Computed values

| formula | case | method | remark | avg. out-of-plane polar cation–anion offset (bulk) [angstrom] |
|---|---|---|---|---|
| short-circuited Pt(111)/wurtzite AlN(0001)/Pt(111) capacitor | 8 cation planes thick, fcc Pt strained to fit the film, abrupt single-domain model, with 2/3 N added for each outermost cation at its top interface, polarized toward the top interface | r2SCAN+rVV10 | not checked against measurements | 0.59 |
| MFM capacitor of tetragonal (P4mm) PbZr$_{0.5}$Ti$_{0.5}$O$_3$ (001) with its TiN(001) top and bottom electrodes shorted | 16 cation planes thick, ending in (Zr,Ti)O2 below and PbO above, ordered alloy, rock-salt TiN strained to fit the film, abrupt single-domain model, polarized away from the top interface | r2SCAN+rVV10 | not checked against measurements | 0.42 |